DFT results

When Ac2TeI2 in R-3m, #166 is calculated with PBE, the isolated-layer ionization energy IE (work function if metallic) is 3.54 eV, the ΔE_vac across an isolated layer is 0.00 eV, the calculated band gap shift of the free-standing single layer relative to the bulk is 0.00 eV, the net magnetic moment per unit area of a freestanding monolayer is 0 μB per nm² and the exfoliation energy is 0.60 meV Å⁻². We ran r2SCAN+rVV10 on RbKCl in P4/nmm, #129 and found that its isolated-layer ionization energy IE (work function if metallic) is 2.29 eV, its ΔE_vac across an isolated layer is 0.00 eV, its calculated band gap shift of the free-standing single layer relative to the bulk is 0.00 eV, its net magnetic moment per unit area of a freestanding monolayer is 0 μB per nm² and its exfoliation energy is 15.1 meV Å⁻².